Simulation summary

Rb2NaRhH6 in P-3m1, trigonal
functional: PBEsol
ε∞ (isotropic average): 2.932
n∞ (orientational average): 1.712
signed birefringence (nε − nω): -0.044

Sc2InYN4 in C2/m
functional: r2SCAN
avg. NN distance at the Y site (6 neighbors): 2.378 Å

Ca3W2N6 in I4/mmm, -2.4% biaxial strain in the (001) plane
functional: HSE06
calculated band-gap energy: 0.00 eV

ZrIr2Pt in P4/mmm
functional: HSE12s
elastic Debye temperature θD: 421.9 K

Hg4SSe2Te in P4/mmm, tetragonal
functional: PET-OMat-S (machine-learned potential)
GH: 17.68 GPa
isotropic Young's modulus in the Voigt–Reuss–Hill (VRH) scheme: 47.19 GPa
elastic tensor component C11: 71.91 GPa
elastic tensor component C12: 35.73 GPa
elastic tensor component C13: 34.27 GPa
elastic tensor component C33: 76.06 GPa

SrCaAu2Ga2 in P-3m1, trigonal, +1.5% uniaxial strain along [1-100]
functional: WC
N(E) within ~0.2 eV of EF: 0.548 states/eV per atom

ordered Hf0.25Ti0.75Se2 in P1, triclinic
functional: SCAN
remark: doubtful: it includes the strain energy of another functional's geometry
formation enthalpy: -1.12 eV per atom

B2 PdLi
functional: GW (G0W0@PBEsol)
calculated band-gap energy: 0.00 eV

RhIn2 in P4/mmm, tetragonal, on the lattice of CoIn2
functional: r2SCAN+rVV10
N(E) within ~0.2 eV of EF: 0.405 states/eV per atom
mean Fermi velocity ⟨vF⟩: 8.560 10⁵ m/s

Al5AsSb4 in Imm2
functional: DD-r2SCANH
calculated band-gap energy: 1.65 eV

SrMg3SnN4 in Cm, +2.25% biaxial strain in the (001) plane, other dimensions held
functional: PBEsol
strain energy per atom: 9.555 meV atom⁻¹
average of the two in-plane principal stresses (tension taken as positive): 4.572 GPa

Be4CdS5 in I-4m2
functional: PBEsol
elastic Debye temperature θD: 506.2 K

ordered RuGa0.5Al0.5 in Fm-3m, cubic
functional: r2SCAN
D_calc: 9.283 g/cm³
average nearest-neighbor distance ⟨dNN⟩: 2.589 Å
lattice parameter a: 5.980 Å
avg. NN distance at the Ru site (8 neighbors): 2.589 Å

cooperite (PtS), +0.75% shear strain between [110] and [001]
functional: HSE06
calculated band-gap energy: 1.64 eV
measured: unstrained PtS (P42/mmc): optical gap = 0.8 eV (300 K, direct)

Cu2CdGeSe3S in P1, triclinic
functional: HSE06
remark: doubtful: it includes the strain energy of another functional's geometry
energy relative to the composition-weighted average of Cu2CdGeSe4 and Cu2CdGeS4 in their I-4 forms: 3.224 meV atom⁻¹

Ta2FeCoNi4 in Cmmm, orthorhombic
functional: EAM (force field)
V/N: 12.0 Å³/atom

Ca2MgO3 in Immm, orthorhombic, at 4.5 GPa
functional: r2SCAN+D4
ε(0): 25.3

ε-Bi2O3, -3% biaxial strain in the (100) plane
functional: MACE-MPA-0 (machine-learned potential)
remark: doubtful: it relaxed to a cell whose proportions differ from the given one's by over 8%
strain energy per atom: 7.092 meV atom⁻¹
average of the two in-plane principal stresses (tension taken as positive): -1.883 GPa

ZrSnSe2Te2 in C2/m, monoclinic
functional: LDA
calculated band-gap energy: 0.00 eV

KO2Cl in C2/c, monoclinic
functional: PBEsol
remark: without LO-TO splitting
top zone-centre optical mode: 850 cm⁻¹

CeTeH in P63/mmc, hexagonal
functional: PBEsol
formation enthalpy: -1.09 eV per atom

BiSbS2Te in Cm, monoclinic
functional: r2SCAN+D3(BJ)
V/N: 27.8 Å³/atom

Pb2Mn2S3Te in Pm
functional: PBEsol
remark: not the ground state
formation enthalpy: -0.30 eV per atom

SnMoS3Te in P3m1, trigonal
functional: mBEEF
remark: doubtful: it includes the strain energy of another functional's geometry
formation enthalpy: -0.27 eV per atom

ZnIn2Te2Se2 in C2, monoclinic
functional: PBEsol+U
hole eff. mass (directional harmonic avg.): 0.193 m0

Ag2CuTaTe4 in P-42m, tetragonal
functional: PBEsol
average electron effective mass: 0.95 m0

ordered CaS0.5Se0.5 in P4/mmm, tetragonal, +1.5% biaxial strain in the (001) plane
functional: r2SCAN
V/N: 25.4 Å³/atom

D03-ordered Fe3Al, +2% biaxial strain in the (001) plane, other dimensions held
functional: HSE12s
calculated band-gap energy: 0.00 eV
measured: unstrained Fe3Al (Fm-3m): band gap = 0 eV (metallic, no gap)

VGe2 in I4/mmm, tetragonal
functional: rSCAN
V/N: 14.4 Å³/atom

InAuSb2 in Cmmm, orthorhombic
functional: PBEsol
vL (polycrystal): 2.860 km/s
aggregate shear-wave velocity VS: 1.298 km/s
elastic Debye temperature θD: 147.8 K

inverse Heusler Mn2RuSn
functional: PBEsol
remark: doubtful: the cells may be in different spin or electronic states, so their differences needn't come from the stated change
N(E) within ~0.2 eV of EF: 1.709 states/eV per atom
mean Fermi velocity ⟨vF⟩: 1.359 10⁵ m/s
spin polarisation near the Fermi level: -10.09 %

AlNbO4 in I-4m2, tetragonal, started as I-4m2
functional: PBEsol
elastic tensor component C13: 128.9 GPa
elastic tensor component C33: 220.9 GPa
elastic tensor component C44: 51.45 GPa
Poisson's ratio νH in the Hill approximation: 0.339
vL (polycrystal): 7.818 km/s
aggregate shear-wave velocity VS: 3.858 km/s